Computed values

Compound  Case  Method  Remark  Bond length Cl-B [Å]  Height above the adsorbate-free surface's top heavy atom [Å]
NH2- and NH-covered beta-phase Si3N4(0001) (6.0 and 6.0 per nm², respectively)  Cl atom (in BCl2; bonded to B; one of 2 alike) of the adsorbed product of the step N-H* + BCl3 → N-BCl2* + HCl, surface coverage 0.67 nm⁻²  r2SCAN+rVV10  the product may have lower forms  1.78  2.4
clean NiSi(010) surface (indexed in Pnma with b as the shortest axis)  Cl atom (bonded to B) of intact adsorbed BCl3, surface coverage 0.89 nm⁻²  r2SCAN+rVV10  the thin slab distorts; the surface is metastable, as it has a lower form; at best metastable, as a reacted form is lower  1.79  3.5